Computed values

We ran r2SCAN on Al1 Ba1 H1 Si1 (P3m1, no. 156) and found that its nonpolar reference energy per atom above the polar state is 104 meV/atom. We ran r²SCAN+U on F6 Ni1 Pd1 (R-3, no. 148) and found that its ω_max is 645 1/cm, its maximum ω_LO(Γ) is 642 1/cm, its first moment of the normalized phonon density of states is 315 1/cm, its Debye temperature Θ_D based on the mean phonon frequency ⟨ω⟩ is 605 K, its width of the largest phonon bandgap is 149 1/cm and its ZPE is 58.7 meV/atom.